| crystal | space group | case | method | remark | result |
|---|---|---|---|---|---|
| Mn$_{2}$TaS$_{6}$ | No. 12 | - | DFT (LDA) | - | density of states within about 0.4 eV of the Fermi level 0.448 states/eV per atom; spin polarisation near the Fermi level -56.86 %; largest spin moment on one atom 2.584 μB |
| AlAu$_{3}$Pd$_{4}$ | No. 139 | neutral point defect $\mathrm{V_{Pd}}$, 32-atom cell, chemical potentials of the pure elements | r2SCAN+SOC | doubtful: it includes the strain energy of another functional's geometry | defect formation energy 1.1 eV |
| RhRuZrMg | No. 216 | - | SevenNet-0 (machine-learned potential) | without LO-TO splitting | top optical phonon 288 cm⁻¹ |
| NiPd$_{5}$ | No. 123 | - | PET-OMat-S (machine-learned potential) | without LO-TO splitting | top optical phonon 231 cm⁻¹ |
| Fe2Hf3Si4 | C2/m | (010) surface, 5.8 Å film | MACE-MPA-0 (machine-learned potential) | - | surface energy 2.1 J/m² |
| Sc$_{5}$Y$_{3}$N$_{8}$ | No. 12 | point defect $\mathrm{As_{N}}$ (site 1 of 4), 1-in-16 replacement | r2SCAN+D3(BJ)+SOC | - | substitution energy 4.0 eV |
| Zn$_{7}$Pt$_{4}$Ca$_{3}$ | No. 2 | point defect $\mathrm{Ta_{Ca}}$ (18-fold site), 1-in-6 replacement | r2SCAN+SOC | - | density of states within about 0.4 eV of the Fermi level 0.380 states/eV per atom |
| In$_{3}$CuSr(1 0 0) surface | No. 107 | t$_{film}$ = 9.0 Å | DFT-PBEsol | - | calculated band gap 0.0 eV |
| Co$_{4}$ScSb$_{2}$(1 0 0) surface | No. 136 | t$_{film}$ = 3.6 Å | HSEsol | - | net moment 1.1 μB per atom |
| Pd$_{3}$RuSc$_{4}$ | No. 123 | point defect $\mathrm{Fe_{Ru}}$, 1-in-4 replacement | DFT-PBEsol | - | substitution energy 1.0 eV |
| RuTa$_{2}$ | No. 63 | neutral point defect $\mathrm{V_{Ru}}$, 36 atoms per supercell | r2SCAN+SOC | - | density of states within about 0.4 eV of the Fermi level 0.652 states/eV per atom |
| Ti$_{3}$C$_{2}$Si | No. 194 | point defect $\mathrm{Li_{Ti}}$ (6-fold site), Li doping level: 16.7% | DFT (LDA) | - | density of states within about 0.4 eV of the Fermi level 0.336 states/eV per atom |